hexagonal RbHgSb (P63/mmc, hexagonal), type: half-Heusler; a second structure type; volume change on transformation to the half-Heusler structure -8.1 %; calculated Kohn–Sham gap change on transformation to the half-Heusler phase 0.00 eV